CuV$_3$(PO$_4$)$_6$ [R3, No. 146] was studied in DFT (r2SCAN), where its elastic constant (C15) equals 1.2 GPa. Ba$_2$HgSb$_2$ [Cmc2$_1$, No. 36] was studied in r2SCAN+rVV10, where its elastic constant (C44) equals 12.9 GPa, its elastic constant (C55) equals 22.8 GPa and its elastic constant (C66) equals 29.0 GPa. K(HF)(H2PO4) [P21/c] was studied in DFT (r2SCAN), where its elastic constant (C46) equals -5.4 GPa. Within DFT (r2SCAN), CaMg$_6$Ag$_4$ [P-6m2, No. 187] is found to have an elastic constant (C11) of 69.9 GPa, an elastic constant (C12) of 47.5 GPa, an elastic constant (C13) of 40.3 GPa, an elastic constant (C33) of 70.0 GPa and an elastic constant (C44) of 23.6 GPa.